According to r2SCAN, MgNi2As2 in C2/m has a bulk modulus K of 109 GPa.
According to r2SCAN, Ta4Cr3Mn in No. 123 has a bulk modulus K of 218 GPa.
At the r2SCAN level, Sr2MgIn8 in No. 123 shows a bulk modulus K of 37 GPa.
At the r2SCAN level, PdBe12 in No. 139 shows a bulk modulus K of 130 GPa.
At the r2SCAN level, Sc2TeSe in No. 187 shows a bulk modulus K of 75 GPa.
At the r2SCAN level, Rh7Pt in Fm-3m shows a bulk modulus K of 282 GPa.
At the r2SCAN+rVV10 level, PdSiTe3 in No. 12 shows a bulk modulus K of 23 GPa.
According to r2SCAN, MgAgAl in No. 62 has a bulk modulus K of 70 GPa.
According to r2SCAN, Pd4PtAu3 in I4/mmm has a bulk modulus K of 181 GPa.
According to r2SCAN, Ru3Ge7 in No. 229 has a bulk modulus K of 147 GPa.
According to r2SCAN, MnFeSi2 in No. 4 has a bulk modulus K of 193 GPa.
According to r2SCAN, CaNb3S6 in No. 182 has a bulk modulus K of 67 GPa.
At the r2SCAN level, Ba2IrH5 in I4mm shows a bulk modulus K of 39 GPa.
According to r2SCAN, Nb2Mn3Ge in No. 194 has a bulk modulus K of 128 GPa.
According to r2SCAN+U, ZnNiP2O7 in P-1 has a bulk modulus K of 119 GPa.
According to r2SCAN, RuTa4S8 in No. 194 has a bulk modulus K of 110 GPa.
At the r2SCAN level, alpha-ThSi2-type LaSi2 in No. 141 shows a bulk modulus K of 82 GPa.
According to r2SCAN, InPO4·H2O in No. 2 has a bulk modulus K of 65 GPa.
According to r2SCAN, Co2NiGa4 in No. 139 has a bulk modulus K of 154 GPa.
At the r2SCAN+rVV10 level, CuAlBr4 in No. 112 shows a bulk modulus K of 18 GPa.
According to r2SCAN, HfRh3Zn2 in No. 164 has a bulk modulus K of 197 GPa.
At the r2SCAN+U level, double perovskite Sr2NiTeO6 in No. 12 shows a bulk modulus K of 143 GPa.
According to r2SCAN, Sr3Ni4Ge4 in Immm has a bulk modulus K of 80 GPa.
At the r2SCAN+rVV10 level, HfSeS in No. 11 shows a bulk modulus K of 36 GPa.
According to r2SCAN, Mg4Pt2Ga3 in C2/m has a bulk modulus K of 82 GPa.
According to r2SCAN, SrLaNi8B2 in No. 191 has a bulk modulus K of 149 GPa.
According to r2SCAN, Zr3InN in No. 127 has a bulk modulus K of 145 GPa.
According to r2SCAN, SrCaCu2Ga2 in P-3m1 has a bulk modulus K of 50 GPa.
According to r2SCAN, YbNbO4 in C2/c has a bulk modulus K of 157 GPa.
According to r2SCAN, BaMg4Ge2 in No. 136 has a bulk modulus K of 46 GPa.
According to r2SCAN, Y2Au2Sn in P42/mnm has a bulk modulus K of 86 GPa.
At the r2SCAN level, ErGa2 in P6/mmm shows a bulk modulus K of 85 GPa.